Calculated properties

According to r2SCAN+U, Na3Mn2SbO6 (C2/m, monoclinic) has a bulk modulus K of 101 GPa.